LDA predicts that cubic ordered GaSb0.25P0.75 (P-43m) has a mixing enthalpy with respect to F-43m GaP and F-43m GaSb of 51.61 meV/atom.
RPA@r2SCAN predicts that tetragonal ordered GaSb0.5P0.5 (P-4m2) has a mixing enthalpy with respect to F-43m GaP and F-43m GaSb of 76.67 meV/atom.